[r²SCAN] MgPdTeO6 (P321), (10-10) surface: surface energy σ = 1.65 J/m²
[r²SCAN] CaFe2Al8Si2 (Cmcm), (1 0 0) surface, NSP calculation: surface energy σ = 1.18 J/m²
[r²SCAN] AgPbRu2O7 (Imma), (1 1 2) surface: surface energy σ = 1.02 J/m²
[r²SCAN] WPt3 (I4/mmm), (213) surface: surface energy σ = 2.35 J/m²
[r²SCAN] FeCo2B (Pnma), (2 0 1) surface: surface energy σ = 2.63 J/m²
[r2SCAN+rVV10] tetragonal CaTiO3 (I4/mcm), (310) surface: surface energy σ = 1.51 J/m²
[r2SCAN+rVV10] AgReO4 (I41/a), (211) surface: surface energy σ = 0.52 J/m²
[r²SCAN] Hf3Ir2CuInSb2 (Imm2), (1 3 2) surface (remark: may be polar): surface energy σ = 1.82 J/m²